Simulation summary

At the GFN1-xTB (tight binding) level, InAlP2 (No. 160) ((11-20)-plane biaxial strain: +2%) shows a strain-induced change in total energy of 7.220 meV/atom and a mean in-plane stress (negative in compression) of 2.418 GPa.
At the r2SCAN level, Na2PbCdCl6 (R3) (+1.5% uniaxial strain along [1-100]) shows a strain-induced change in total energy of 0.438 meV/atom and a uniaxial stress (tension positive) of 0.356 GPa.
According to PET-OMAD-S (machine-learned potential), face-centered cubic Ir ((111) biaxial strain, ε∥ = +1.6%, ε⊥ = 0) has a strain-induced change in total energy of 19.37 meV/atom and a mean in-plane stress (negative in compression) of 12.48 GPa.
At the LDA level, Be4CdTe5 (No. 119) (+1.6% uniaxial deformation along [001]) shows a strain-induced change in total energy of 1.292 meV/atom and a uniaxial stress (tension positive) of 1.111 GPa.
According to r2SCAN, MgZn3Te4 (No. 215) ((110)-plane biaxial strain: +3%) has a strain-induced change in total energy of 14.14 meV/atom and a mean in-plane stress (negative in compression) of 2.470 GPa.
At the MACE-MPA-0 (machine-learned potential) level, V2B3 (No. 63) ((001) biaxial strain, ε∥ = +2%, ε⊥ = 0) shows a strain-induced change in total energy of 16.91 meV/atom and a mean in-plane stress (negative in compression) of 15.21 GPa.
According to MACE-MPA-0 (machine-learned potential), B3 AlAs ((111)-plane biaxial strain: +1%) has a strain-induced change in total energy of 2.380 meV/atom and a mean in-plane stress (negative in compression) of 1.611 GPa.
According to r2SCAN, Cu2HgGeS2Te2 (C2) (-1% biaxial strain in the (010) plane) has a strain-induced change in total energy of 1.099 meV/atom and a mean in-plane stress (negative in compression) of -0.728 GPa.
According to r2SCAN, Ta2Co (No. 140) ((110) biaxial strain, ε∥ = +2%, ε⊥ = 0) has a strain-induced change in total energy of 18.98 meV/atom and a mean in-plane stress (negative in compression) of 9.343 GPa.
At the MACE-MPA-0 (machine-learned potential) level, Na2H2ClF3 (No. 6) ((001) biaxial strain, ε∥ = +4.5%, ε⊥ = 0) shows a strain-induced change in total energy of 8.205 meV/atom and a mean in-plane stress (negative in compression) of 1.706 GPa.
At the r2SCAN+D4 level, Al4GaN5 (No. 71) ((001)-plane biaxial strain: -1.2%) shows a strain-induced change in total energy of 5.432 meV/atom and a mean in-plane stress (negative in compression) of -8.816 GPa.
According to MEAM (force field), L12 CoPt3 ((001)-plane biaxial strain: -1.5%) has a strain-induced change in total energy of 5.286 meV/atom and a mean in-plane stress (negative in compression) of -4.087 GPa.
According to LDA, K2AgSb (No. 63) (-0.75% uniaxial deformation along [100]) has a strain-induced change in total energy of 0.241 meV/atom and a uniaxial stress (tension positive) of -0.316 GPa.
According to vdW-DF2, In3Al2AsSb4 (No. 160) ((10-10)-plane biaxial strain: +2%) has a strain-induced change in total energy of 5.516 meV/atom and a mean in-plane stress (negative in compression) of 1.280 GPa.
According to PET-MAD-S 1.6+D3(BJ) (machine-learned potential), rocksalt BaTe (No. 225) ((001)-plane biaxial strain: +0.75%) has a strain-induced change in total energy of 1.335 meV/atom and a mean in-plane stress (negative in compression) of 0.623 GPa.
According to PET-MAD-S 1.6 (machine-learned potential), CsRb3TeHI (No. 44) (+1.5% shear deformation between [100] and [010]) has a strain-induced change in total energy of 0.227 meV/atom and a σ_shear of 0.094 GPa.